DFT results

Task: estimate the DFT-r2SCAN result for a (211)-oriented surface of quadruple perovskite SrCu₃Fe₄O₁₂ (top layer O, then SrFe (out of SrCuFe₂), O, O and O).
Answer: work function 4.59 eV

Task: estimate the r²SCAN+rVV10 result for a (110)-oriented surface of cubic HgCd₇Te₈ [F4̄3m, No. 216] (top layer half a plane of Cd₄Te₄, then HgCd₃Te₄).
Answer: surface energy 0.43 J/m²

Q: What does r²SCAN+rVV10 with HSE06 band edges give for Ag on Ga's site in AgGaTe2 [I-42d] (in the growth that favours it most)?
A: The formation energy with Fermi level in mid gap is 0.59 eV.

Q: What does r²SCAN with HSE06 band edges give for the Zr_Li defect in ferroelectric LiNbO₃ [R3c, No. 161] (remark: further charges may be stable)?
A: The zero phonon line (hole capture at charge +2) is 4.21 eV, the relaxation energy (hole capture at charge +2) is 0.64 eV, the mean phonon energy (hole capture at charge +2) is 82 meV, the lower bound on the Huang Rhys factor (hole capture at charge +2) is 7.8, the classical barrier to nonradiative capture (hole capture at charge +2) is 4.99 eV and the emission peak if radiative (hole capture at charge +2) is 3.57 eV.

Q: What does r²SCAN+rVV10 with HSE06 band edges give for Nd on Cd's site in Cd2SeS [P-4m2] (remark: 4f levels left out)?
A: The transition level above valence band (+1/0) is 1.74 eV and the transition level below conduction band (+1/0) is 0.02 eV.

Task: estimate the DFT-r2SCAN result for a (110)-oriented surface of orthorhombic ZnScCrS₄ [Imma, No. 74] (top layer half a plane of Zn, then S, from the bulk band edges).
Answer: electron affinity 4.62 eV

Task: estimate the DFT-r2SCAN result for a (111)-oriented surface of cubic SiO₂ [I4̄3m, No. 217] (top layer half a plane of O, then O, from the bulk band edges).
Answer: electron affinity 2.87 eV
When SiO2 (amorphous) is measured, the electron affinity is 0.9 eV (298 K).

Q: What does DFT-r2SCAN give for the (001) surface of Ca2SnO2S2 [C2/m] (ending in S over Ca)?
A: The tensile surface stress averaged over directions is 1.1 N/m.

Task: estimate the DFT-r2SCAN result for a (100)-oriented surface of half-Heusler YPdSb [F4̄3m, No. 216] (top layer half a plane of Pd, then YSb, from the bulk band edges).
Answer: electron affinity 3.35 eV

Task: estimate the DD-RSH-CAM result for the Rh_In defect in rhombohedral ZnInGaO₄ [R3m, No. 160] (remark: further charges may be stable).
Answer: transition level above valence band (+4/+1) 0.80 eV, transition level below conduction band (+4/+1) 3.67 eV, transition level above valence band (+1/0) 1.95 eV and transition level below conduction band (+1/0) 2.52 eV

Task: estimate the r²SCAN+rVV10 with HSE06 band edges result for Pm on Ni's site in Cs2Ni3S4 [P63/mmc] (in the growth that favours it most).
Answer: formation energy with Fermi level at valence band top (charge +1) 2.13 eV, formation energy with Fermi level at valence band top (charge 0) 3.54 eV and formation energy with Fermi level at valence band top (charge -1) 5.85 eV

Q: What does r²SCAN with HSE06 band edges give for the Hᵢ defect in tetragonal Sr₂CuGaO₃S [P4/nmm, No. 129] (in the growth limit that most favours this defect)?
A: The formation energy with Fermi level at valence band top (charge +1) is 0.78 eV, the formation energy with Fermi level at valence band top (charge 0) is 2.59 eV and the formation energy with Fermi level at valence band top (charge -1) is 3.32 eV.

Task: estimate the r²SCAN+U result for a (001)-oriented surface of monoclinic Mn(SeO₃)₂ [P2₁/c, No. 14] (top layer O, then Mn, from the bulk band edges).
Answer: ionization potential 8.00 eV

Task: estimate the DFT-r2SCAN result for a (010)-oriented surface of orthorhombic Ba₂NbWN₅ [Cmc2₁, No. 36] (top layer half a plane of N, then N and W).
Answer: surface energy 0.83 J/m²

Task: estimate the DFT-r2SCAN result for the neutral V_O defect in tetragonal Zr₃GeO₈ [I4̄2m, No. 121] (8i site at (0.21, 0.21, 0.41), O-rich conditions).
Answer: defect formation energy 4.39 eV

Q: What does DFT-r2SCAN give for the neutral V_Te defect in orthorhombic TeO₂ [Fdd2, No. 43] (μ_Te at the Te-rich limit)?
A: The defect formation energy is 5.06 eV.

Q: What does r²SCAN+rVV10 with HSE06 band edges give for the Mg_In defect in cubic In₃AlSb₄ [P4̄3m, No. 215]?
A: The transition level above valence band (0/-1) is 0.02 eV and the transition level below conduction band (0/-1) is 0.81 eV.

Q: What does DFT-HSE06 give for a (201̄)-oriented surface of monoclinic CdZnTeSe [Cc, No. 9] (top layer CdSe, then ZnTe, from the bulk band edges)?
A: The electron affinity is 4.11 eV.

Q: What does DFT-HSE06 give for the Cl_O defect in monoclinic Hg₂(AsO₄)F [C2/c, No. 15] (frac. coords [0.14, 0.3, 0.36], Wyckoff symbol 8f)?
A: The transition level above valence band (+1/0) is 2.18 eV and the transition level below conduction band (+1/0) is 0.03 eV.

Q: What does r²SCAN+rVV10 with HSE06 band edges give for the V_Ag defect in monoclinic Ag₂CdGeTe₂Se₂ [C2, No. 5] (in the growth limit that most favours this defect)?
A: The formation energy with Fermi level in mid gap is 0.18 eV.

Task: estimate the DFT-HSE06 result for InSiS3 [C2/m].
Answer: theoretical layer band gap 2.49 eV

Q: What does r²SCAN+U give for the (001) surface of BiMnGeO5 [C2/c] (ending in half a plane of Mn over O)?
A: The surface energy is 0.90 J/m².

Task: estimate the DFT-r2SCAN result for Cuᵢ-In_Hf in monoclinic HfO₂ [P2₁/c, No. 14] (remark: the host may rearrange around In_Hf–Cu_i(-2); the host may rearrange around In_Hf–Cu_i(-3); some electrons of In_Hf–Cu_i(-3) may be the host's own; a lower state of In_Hf–Cu_i(-3) may be missing).
Answer: transition level above valence band (-2/-3) 4.54 eV

Task: estimate the r²SCAN+rVV10 result for a (100)-oriented surface of tetragonal Ba₄In₂Te₂S₅ [P4/mbm, No. 127] (top layer Ba (out of BaS₂), then Te, 2 S (out of BaS₂) and Ba₂In₂S, from the bulk band edges).
Answer: electron affinity 1.42 eV

Q: What does r²SCAN with HSE06 band edges give for the Se_S defect in orthorhombic CuGaSeS [I2₁2₁2₁, No. 24] (in the growth limit that most favours this defect)?
A: The formation energy with Fermi level in mid gap is 0.01 eV.

Task: estimate the PBE0 result for V_N-Ge_Al in wurtzite AlN (remark: a lower state of Ge_Al–v_N(-3) may be missing).
Answer: binding energy (positive if they attract) (Ge_Al(-1) + v_N(-2) → Ge_Al–v_N(-3)) 3.28 eV

Task: estimate the DD-RSH-CAM result for the Alᵢ defect in hexagonal InAlO₃ [P6₃/mmc, No. 194] (remark: further charges may be stable).
Answer: transition level above valence band (+3/+2) 3.79 eV, transition level below conduction band (+3/+2) 1.76 eV, transition level above valence band (+2/+1) 4.12 eV, transition level below conduction band (+2/+1) 1.43 eV, transition level above valence band (+1/0) 5.50 eV and transition level below conduction band (+1/0) 0.04 eV

Task: estimate the DFT-HSE06 result for the Se_As defect in rhombohedral SrLaAsSe [R3m, No. 160].
Answer: transition level above valence band (+1/0) 1.35 eV and transition level below conduction band (+1/0) 0.02 eV

Q: What does DFT-r2SCAN give for dilute-limit Cr incorporation in orthorhombic V₂IrB₂ [Pnnm, No. 58] (remark: it replaces V; with a chemical potential of -1.17 eV for the replaced atom)?
A: The heat of solution from its element is -0.12 eV.

Task: estimate the r²SCAN+rVV10 with HSE06 band edges result for the V_Sr defect in orthorhombic Sr₃AlAs₃ [Cmce, No. 64] (frac. coords [0, 0.17, 0.15], Wyckoff symbol 8f) (remark: further charges may be stable).
Answer: unpaired electrons (charge -1) 1 and unpaired electrons (charge -2) 0.00

Q: What does r²SCAN with HSE06 band edges give for the V_Cu defect in monoclinic Cu₂SiSe₃ [Cc, No. 9] (on the 4a site, fractional coordinates 0, 0.09, 0)?
A: The transition level above valence band (0/-1) is 0.05 eV and the transition level below conduction band (0/-1) is 1.35 eV.

Task: estimate the DFT-r2SCAN result for the (101) surface of FePt4 [I4/m] (ending in half a plane of Fe over Pt).
Answer: moment within spheres of topmost atoms (Fe) 3.48 μB and moment within spheres of topmost atoms (Pt) 0.31 μB